With HSE, we obtain for KNaCuNbOTe<sub>3</sub> (P2<sub>1</sub>/c) a calculated direct gap E<sub>g</sub>^dir of 2.00 eV and a calculated E<sub>g</sub> (with SOC) of 1.91 eV. Calculations on Sr<sub>4</sub>La<sub>2</sub>Bi<sub>2</sub>Mg<sub>3</sub>NiTa<sub>2</sub>Sb<sub>2</sub>O<sub>24</sub> (P-1) with r2SCANh (remark: the magnetic order is undecided) yield a largest atom-resolved magnetic moment of 1.71 μB, a volume magnetization μ<sub>0M</sub> of 0.05 T and a FM stabilisation energy against the most favourable competing order of 0.0 meV per magnetic atom. Calculations on Yb<sub>6</sub>Nb<sub>13</sub>C<sub>18</sub> (R-3) with r²SCAN yield a shear modulus μ of 164 GPa and a modulus of elasticity of 393 GPa. Calculations on double perovskite Sr<sub>2</sub>TmSbO<sub>6</sub> with HSE (remark: 4f levels left out) yield a calculated band gap E<sub>g</sub> of 5.69 eV. With r²SCAN, we obtain for HfPt<sub>2</sub>Zn (Pmmn) a magnetic moment of 0.00 μB per atom. Calculations on the (210) surface of Sr3LaSbTe3 (P4/mmm) with r2SCAN+rVV10 yield a surface energy σ of 0.64 J/m2. Calculations on Hf3Sn7O20 (P2/m) with HSE yield a calculated direct gap E<sub>g</sub>^dir of 3.18 eV, a calculated E<sub>g</sub> (with SOC) of 3.18 eV, a mass density of 7.66 g/cm^3 and an E<sub>hull</sub> (compound itself excluded from the hull) of 12 meV per atom. With HSE, we obtain for InTaO<sub>3</sub> (C2/m) a calculated direct gap E<sub>g</sub>^dir of 2.49 eV. With HSE, we obtain for Ta2O5 (I41/amd) a calculated band gap E<sub>g</sub> of 3.80 eV. When Ta2O5 (phase not stated) is measured, the band gap is 4.2 eV (300 K). With r2SCAN+rVV10, we obtain for Ba<sub>2</sub>CBi (P1) a magnetic moment of 0.00 μB per atom. Calculations on the (110) surface of BaHf6N9 (P-1) with r²SCAN (remark: may be polar) yield a surface energy σ of 1.27 J/m2. With r²SCAN, we obtain for NiAs2O4 (P42/mbc) a calculated direct gap E<sub>g</sub>^dir of 2.58 eV.